Computed values

Q: What does r2SCAN+rVV10 give for Bi₂Ga₂KNaSb₆ (space group Pmn2₁)?
A: The ρ is 5.87 g/cm³, the decomposition energy ΔEd (compound minus competing phases) is 8 meV/atom and the cohesion energy is 2.75 eV per atom.

Task: estimate the r2SCAN+U result for Ba₂NpO₆Zn (space group Fm3̄m).
Answer: ρ 7.65 g/cm³ and decomposition energy ΔEd (compound minus competing phases) -8 meV/atom

Q: What does r2SCAN+rVV10 give for Rb2BaGeTe4 (space group P213)?
A: The ρ is 4.59 g/cm³, the decomposition energy ΔEd (compound minus competing phases) is 54 meV/atom and the cohesion energy is 3.30 eV per atom.

Task: estimate the r2SCAN+U result for CuF₄Mg (space group Cmmm).
Answer: ρ 4.01 g/cm³ and decomposition energy ΔEd (compound minus competing phases) 37 meV/atom

Task: estimate the r²SCAN result for Al₂Ru (space group I4/mmm).
Answer: ρ 6.26 g/cm³, decomposition energy ΔEd (compound minus competing phases) 20 meV/atom, cohesion energy 5.24 eV per atom and D(EF) 0.04 per eV per atom
Experimentally, Al2Ru (Fddd) has a density of 6.206 g/cm³ (X-ray).

Q: What does r²SCAN give for AlCo₃Si₅ (space group Imm2)?
A: The ρ is 4.94 g/cm³, the decomposition energy ΔEd (compound minus competing phases) is 34 meV/atom, the cohesion energy is 4.95 eV per atom and the D(EF) is 0.45 per eV per atom.

Q: What does r2SCAN+rVV10 give for AsBiCdCs₂Sr (space group P4/nmm)?
A: The ρ is 5.29 g/cm³, the decomposition energy ΔEd (compound minus competing phases) is 67 meV/atom, the cohesion energy is 2.45 eV per atom and the D(EF) is 0.09 per eV per atom.

Task: estimate the r²SCAN result for LuSc₆Se₈ (space group Fm3̄m).
Answer: ρ 5.50 g/cm³, decomposition energy ΔEd (compound minus competing phases) 9 meV/atom, cohesion energy 5.16 eV per atom and D(EF) 0.44 per eV per atom

Q: What does r²SCAN give for NaAgI2 (space group R-3m)?
A: The ρ is 5.12 g/cm³, the decomposition energy ΔEd (compound minus competing phases) is 36 meV/atom and the cohesion energy is 2.48 eV per atom.

Q: What does r²SCAN give for VFeSb (space group F-43m)?
A: The ρ is 7.56 g/cm³, the decomposition energy ΔEd (compound minus competing phases) is 66 meV/atom, the cohesion energy is 4.09 eV per atom and the D(EF) is 0.22 per eV per atom.

Q: What does r2SCAN+rVV10 give for CsCuGd₂S₄ (space group Cmcm)?
A: The ρ is 5.43 g/cm³, the decomposition energy ΔEd (compound minus competing phases) is -23 meV/atom and the cohesion energy is 5.13 eV per atom.

Task: estimate the GGA-PBEsol result for Ag₇Ge₃Pd₂Ru₄Zn₂ (space group P4/mmm).
Answer: ρ 10.72 g/cm³, decomposition energy ΔEd (compound minus competing phases) 59 meV/atom and D(EF) 0.36 per eV per atom